| Crystal | Symmetry | Case | Functional | Remark | Result |
|---|---|---|---|---|---|
| substitutional V on the W site in freestanding monolayer 2H-WS2 | - | - | r²SCAN+rVV10 + SOC | a carrier spreads over the cell; such values missed their lab check | (-/0) thermodynamic transition level above the valence band edge 0.45 eV; (-/0) thermodynamic transition level below the conduction band edge 1.26 eV; ε(0/-1) − E_vac -5.27 eV |
| α-Al2O3 | R-3c | Al-site P | r²SCAN with HSE06 band edges | an unsure finite-size correction; the host's gap may be too narrow | (4-/2-) thermodynamic transition level above the valence band edge 7.32 eV; (4-/2-) thermodynamic transition level below the conduction band edge 0.79 eV |
| vacancy of Se beside a vacancy of Se across the layer in free-standing monolayer SnSe (puckered) | - | - | r²SCAN+rVV10 + SOC | an unsure charge correction; such values missed their lab check | (0/2+) thermodynamic transition level above the valence band edge 0.23 eV; (0/2+) thermodynamic transition level below the conduction band edge 1.07 eV; ε(+2/0) − E_vac -4.41 eV |
| monoclinic HfO2 | P21/c | interstitial N next to interstitial N, in its lowest form at each charge | DD-r²SCAN | not checked against measurements | (2+/4+) thermodynamic transition level above the valence band edge 1.41 eV; pressure derivative of the (+4/+2) level position above the valence-band maximum 15 meV/GPa; pressure coefficient of EC − ε(+4/+2) -7 meV/GPa |
| α-Ge | - | Ta at a substitutional site, spin state with total moment 1 μB for defect charge 0 and 2 μB for defect charge -1 | HSE06 hybrid DFT | - | (-/0) thermodynamic transition level above the valence band edge 0.33 eV; (-/0) thermodynamic transition level below the conduction band edge 0.46 eV |
| CuAu-ordered Ga0.5Al0.5As | - | Ga-site Sb, atomically ordered alloy | DD-RSH-CAM | - | (+/2+) thermodynamic transition level above the valence band edge 0.91 eV; (+/2+) thermodynamic transition level below the conduction band edge 1.12 eV; (0/+) thermodynamic transition level above the valence band edge 1.26 eV; (0/+) thermodynamic transition level below the conduction band edge 0.78 eV |
| alpha-GaN | - | N-on-Ga antisite, spin state with total moment 1 μB for defect charge +1 and 0 μB for defect charge 0 | HISS | this method missed its lab check | (0/+) thermodynamic transition level above the valence band edge 2.21 eV; (0/+) thermodynamic transition level below the conduction band edge 1.85 eV |
| 2H-MoSe2 | - | Mo-site Y | HSE06 hybrid DFT | a charge may not be stable; not checked against measurements | (3-/2-) thermodynamic transition level above the valence band edge 1.37 eV; (3-/2-) thermodynamic transition level below the conduction band edge 0.05 eV |
| interstitial C atom located within the sheet of suspended monolayer InSe | - | - | rev-vdW-DF2 | the same atoms are lower as another defect; such values missed their lab check | (0/+) thermodynamic transition level above the valence band edge 0.32 eV; (0/+) thermodynamic transition level below the conduction band edge 1.14 eV; ε(+1/0) − E_vac -5.84 eV; (-/0) thermodynamic transition level above the valence band edge 1.48 eV; (-/0) thermodynamic transition level below the conduction band edge -0.02 eV; ε(0/-1) − E_vac -4.68 eV |
| an adatom of Sb on free-standing monolayer 1T-SnS2 | - | - | r²SCAN+rVV10 + SOC | depends on the cell's size; a carrier spreads over the cell; such values missed their lab check | (0/+) thermodynamic transition level above the valence band edge 1.52 eV; (0/+) thermodynamic transition level below the conduction band edge 0.44 eV; ε(+1/0) − E_vac -5.59 eV |
| ferroelectric LiNbO3 | R3c | Zn on Nb's site | G0W0 from r²SCAN + r²SCAN relaxation energies | the host's gap is unsure; the carriers probably lie mostly on the host's atoms; not converged with the cell's size; not checked against measurements | (+/2+) thermodynamic transition level above the valence band edge 1.20 eV |
| ZnInGaO4 | R3m | As on O's site, on the 3a site with 1 Ga + 3 Zn neighbours at a mean 1.98 Å | G0W0 from r²SCAN + r²SCAN relaxation energies | the host's gap may be too narrow; not converged with the cell's size; not checked against measurements | (-/0) thermodynamic transition level above the valence band edge 2.98 eV |